Simulation summary

Calculations on Pu$_3$NpRb$_3$S$_8$ (space group R-3m, #166) with r2SCAN+rVV10 yield a minimum Np–S interatomic distance of 2.72 Å, a minimum Pu–S interatomic distance of 2.80 Å and a minimum Rb–S interatomic distance of 3.34 Å. With r2SCAN+rVV10, we obtain for C13H16FNO (space group P21) a minimum H–N interatomic distance of 1.02 Å, a minimum C–H interatomic distance of 1.08 Å, a minimum C–O interatomic distance of 1.24 Å, a minimum C–F interatomic distance of 1.35 Å and a C–C nearest-neighbor distance of 1.38 Å. Calculations on Pb$_2$Mg$_2$NaK$_3$ (space group Pm, #6) with r2SCAN yield a minimum Mg–Pb interatomic distance of 2.83 Å, a minimum Na–Pb interatomic distance of 3.44 Å and a minimum K–Pb interatomic distance of 3.65 Å. With r2SCAN, we obtain for HfInCuS$_3$ (space group P2$_1$/m, #11) a minimum Cu–S interatomic distance of 2.30 Å, a minimum Hf–S interatomic distance of 2.49 Å and a minimum In–S interatomic distance of 3.19 Å. Calculations on Pd$_9$Ti$_2$Mg (space group P4/mmm, #123) with r2SCAN yield a minimum Ti–Pd interatomic distance of 2.67 Å, a Pd–Pd nearest-neighbor distance of 2.73 Å and a minimum Mg–Pd interatomic distance of 2.77 Å. Calculations on Rh$_2$MnMo (space group I4/mmm, #139) with r2SCAN yield a minimum Mn–Rh interatomic distance of 2.70 Å and a minimum Mo–Rh interatomic distance of 2.70 Å. With r2SCAN, we obtain for Ga$_4$Ir$_2$Mn (space group R-3m, #166) a minimum Ir–Ga interatomic distance of 2.49 Å and a minimum Mn–Ga interatomic distance of 2.69 Å. With r2SCAN, we obtain for ZnAgPdZr (space group F-43m, #216) a minimum Pd–Zn interatomic distance of 2.80 Å, a minimum Zr–Ag interatomic distance of 2.80 Å and a minimum Zr–Pd interatomic distance of 2.80 Å. With r2SCAN, we obtain for AlInPt$_4$Y$_2$ (space group P-3m1, #164) a minimum Pt–Al interatomic distance of 2.66 Å, a minimum Pt–In interatomic distance of 2.70 Å and a minimum Y–Pt interatomic distance of 2.94 Å. Calculations on GaAu (space group Pnma, #62) with r2SCAN yield a minimum Au–Ga interatomic distance of 2.61 Å. Calculations on Fe$_2$AsI$_8$ (space group Cm, #8) with r2SCAN+U+rVV10 yield a minimum Fe–I interatomic distance of 2.51 Å and a minimum As–I interatomic distance of 2.77 Å. With r2SCAN+U, we obtain for Ni$_2$Ag$_2$AsO$_6$ (space group C2/m, #12) a minimum As–O interatomic distance of 1.81 Å, a minimum Ni–O interatomic distance of 2.02 Å and a minimum Ag–O interatomic distance of 2.10 Å. With r2SCAN, we obtain for ZnNiTa (space group Pmma, #51) a minimum Ni–Zn interatomic distance of 2.41 Å, a Zn–Zn nearest-neighbor distance of 2.41 Å and a minimum Ta–Ni interatomic distance of 2.62 Å. With r2SCAN, we obtain for ordered Sr$_{0.5}$Ca$_{0.5}$Ni$_2$ (space group F-43m, #216) a Ni–Ni nearest-neighbor distance of 2.54 Å, a minimum Ca–Ni interatomic distance of 3.00 Å and a minimum Sr–Ni interatomic distance of 3.00 Å. With r2SCAN, we obtain for Mo$_5$Cs$_2$O$_{16}$ (space group C2/c, #15) a minimum Mo–O interatomic distance of 1.70 Å and a minimum Cs–O interatomic distance of 3.03 Å. Calculations on AmAc$_5$ (space group Cmmm, #65) with r2SCAN yield an Ac–Ac nearest-neighbor distance of 3.97 Å and a minimum Ac–Am interatomic distance of 3.97 Å. With r2SCAN, we obtain for AlRb$_2$CsF$_6$ (space group R-3m, #166) a minimum Al–F interatomic distance of 1.82 Å, a minimum Rb–F interatomic distance of 2.81 Å and a minimum Cs–F interatomic distance of 2.92 Å. Calculations on SnPt$_5$Mg$_2$ (space group Pbam, #55) with r2SCAN yield a minimum Mg–Pt interatomic distance of 2.69 Å and a minimum Pt–Sn interatomic distance of 2.71 Å. With r2SCAN+rVV10, we obtain for HfHgSe$_2$ (space group R-3m, #166) a minimum Hf–Se interatomic distance of 2.66 Å and a minimum Hg–Se interatomic distance of 3.61 Å. With r2SCAN, we obtain for FeRu3Ir4 (space group C2/m) a minimum Ru–Ir interatomic distance of 2.66 Å, a Ru–Ru nearest-neighbor distance of 2.66 Å and a minimum Fe–Ru interatomic distance of 2.68 Å. Calculations on Ni$_{21}$Yb$_2$B$_6$ (space group Fm-3m, #225) with r2SCAN yield a minimum Ni–B interatomic distance of 2.08 Å, a Ni–Ni nearest-neighbor distance of 2.37 Å and a minimum Yb–Ni interatomic distance of 2.52 Å. With r2SCAN, we obtain for Zn$_4$PdTi$_3$ (space group Pmmn, #59) a Zn–Zn nearest-neighbor distance of 2.55 Å, a minimum Pd–Zn interatomic distance of 2.58 Å, a minimum Ti–Pd interatomic distance of 2.69 Å and a minimum Ti–Zn interatomic distance of 2.69 Å. With r2SCAN+rVV10, we obtain for C$_{14}$H$_{20}$N$_2$NaO$_2$P (space group Cc, #9) a minimum C–H interatomic distance of 1.08 Å, a minimum C–N interatomic distance of 1.37 Å, a minimum C–O interatomic distance of 1.44 Å, a minimum P–N interatomic distance of 1.65 Å and a minimum Na–O interatomic distance of 2.30 Å. Calculations on UCuTlTe$_4$ (space group P2$_1$/m, #11) with r2SCAN+rVV10 yield a minimum Cu–Te interatomic distance of 2.53 Å, a minimum U–Te interatomic distance of 2.99 Å and a minimum Tl–Te interatomic distance of 3.39 Å.